First-principles data

rVV10 run on VSn3S4Te4 (space group P3m1) finished: atomic volume = 27.0 A^3/atom
r2SCAN run on Ti5Al11 (space group P4mm) finished: atomic volume = 15.7 A^3/atom